First-principles data

Crystal, Symmetry, Theory, Average electron effective mass [m_0]
monoclinic Al4N3P, Cm, r2SCAN-L, 0.31
TlHgFCl2, P21/m, rev-vdW-DF2, 0.73